N* on clean Pt(111), areal density of adsorbates: 0.94 nm⁻²
functional: r2SCAN+rVV10
remark: the program warned about an electronic state
shortest interfacial N-Pt bond, adsorbate N to substrate Pt: 1.93 Å